DFT results

crystal; symmetry; case; theory; remark; result
rhombohedral LaFeO3; R-3c; +2% uniaxial strain parallel to [11-20]; MS-B86bl; doubtful: the cells may differ in a second way, such as a distortion that only some of them made, so their differences needn't come from the stated change; "density of states within about 0.2 eV of the Fermi level 0.328 states/eV per atom; spin polarisation near the Fermi level -30.10 %"
TiSi; P4/mmm; -; rev-vdW-DF2; -; density of states within about 0.2 eV of the Fermi level 0.562 states/eV per atom
Pt2AgCu2; I4mm; at the lattice parameters of Co2AgCu2; SCAN+rVV10; -; density of states within about 0.2 eV of the Fermi level 0.623 states/eV per atom
AuCuFe2O4; P-6m2; at the lattice parameters of AgCuFe2O4; r2SCAN; doubtful: a control may not isolate what it is meant to, or may not be quite as described; "density of states within about 0.2 eV of the Fermi level 0.281 states/eV per atom; spin polarisation near the Fermi level -47.75 %; largest spin moment on one atom 4.054 μB"
Ta5CoSi2; P-4m2; -; LAK; -; density of states within about 0.2 eV of the Fermi level 0.579 states/eV per atom
BaEuIrZn6; P3m1; -; r2SCAN; -; "density of states within about 0.2 eV of the Fermi level 0.543 states/eV per atom; spin polarisation near the Fermi level 19.66 %; largest spin moment on one atom 6.883 μB"
Mg2Ga6N; Fm-3m; -; WC; doubtful; density of states within about 0.2 eV of the Fermi level 0.337 states/eV per atom
TiVN2; C2/m; +1.5% uniaxial strain parallel to [001]; LAK; -; density of states within about 0.2 eV of the Fermi level 0.311 states/eV per atom
Ge2SnSiP4; I-4; -; r2SCAN; -; density of states within about 0.2 eV of the Fermi level 0.338 states/eV per atom
Ca2Au3Ga; R-3m; -; BEEF-vdW; -; density of states within about 0.2 eV of the Fermi level 0.500 states/eV per atom
trigonal BaSi2; P-3m1; +0.75% biaxial strain in the (11-20) plane; PBEsol; -; "density of states within about 0.2 eV of the Fermi level 0.360 states/eV per atom; mean Fermi velocity 5.886 10⁵ m/s; energy relative to the unstrained cell 0.947 meV/atom; mean in-plane stress, positive in tension 0.832 GPa"
NaTi2O4; Imm2; -; vdW-DF2; -; "density of states within about 0.2 eV of the Fermi level 0.213 states/eV per atom; energy relative to the Pnma structure 69.09 meV/atom"